According to r2SCAN meta-GGA, the (001) surface of LiAlCl4 in P21/c (ending in 2 Cl over Li) has a surface energy of 0.06 J/m2.
According to r2SCAN meta-GGA, the (10-10) surface plane of D019 Ir3Mo (outermost layer 2 Ir, subsurface MoIr) has a surface energy of 3.06 J/m2.
At the r2SCAN meta-GGA level, the (100) surface plane of Fe3S in No. 82 (outermost layer Fe, subsurface S and Fe) shows a surface energy of 0.88 J/m2.
At the r2SCAN meta-GGA level, the (010) surface plane of IrSi3Sr2 in No. 69 (outermost layer a half-occupied layer of Sr, subsurface IrSi3) shows a surface energy of 1.12 J/m2.
According to r2SCAN meta-GGA, the (100) surface plane of Al9Co3Y2 in No. 63 (outermost layer CoAl2, subsurface Y) has a surface energy of 1.76 J/m2.
At the r²SCAN+rVV10 level, the (31-1) surface plane of S2Sb in No. 12 (outermost layer S, subsurface Sb) shows a surface energy of 0.29 J/m2.
According to r2SCAN meta-GGA, the (201) surface plane of AuIr2Mg8 in No. 12 (outermost layer Mg, subsurface Mg and Mg) has a surface energy of 0.87 J/m2.
According to r2SCAN meta-GGA, the (111) surface of antifluorite Li2Se in Fm-3m (ending in Li over Se) has a surface energy of 0.34 J/m2.
According to r2SCAN meta-GGA, the (0001) surface plane of Al2Ge2Sr in No. 164 (outermost layer a half-occupied layer of Sr, subsurface Ge) has a surface energy of 1.01 J/m2.
According to r²SCAN+rVV10, the (111) surface plane of GaS3Sb in No. 62 (outermost layer S (out of GaS), subsurface GaS, SbS, Ga (out of GaS) and S) has a surface energy of 0.37 J/m2.
At the r²SCAN+rVV10 level, the (001) surface plane of ordered Hg0.5Cd0.5Te in No. 115 (outermost layer a half-occupied layer of Hg, subsurface Te) shows a surface energy of 0.23 J/m2.
At the r²SCAN+rVV10 level, the (100) surface of C18H28Cl4N4O10S2Zn in P-1 (ending in H over H (out of CH2), half a plane of H, C, CH (out of CH2) and H) shows a surface energy of 0.13 J/m2.
According to r²SCAN+rVV10, the (110) surface plane of Ag2SSnTe2 in No. 36 (outermost layer SnTeS, subsurface Ag) has a surface energy of 0.39 J/m2.
According to r2SCAN meta-GGA, the (001) surface of TaCoGe in Pnma (ending in Co over Ge) has a surface energy of 2.61 J/m2.
At the r²SCAN+rVV10 level, the (11-2) surface plane of Ir2La6Se3Te in No. 12 (outermost layer Ir2La6Se3Te, subsurface Ir2La6Se3Te) shows a surface energy of 0.73 J/m2.
According to r2SCAN meta-GGA, the (100) surface plane of La3NbO7 in No. 62 (outermost layer a half-occupied layer of O, subsurface LaNb, a half-occupied layer of O, La4O6 and 4 O) has a surface energy of 1.07 J/m2.